Calculated properties

[DFT-HSE06] In31MoO32 (I4mm): computed energy gap = 1.03 eV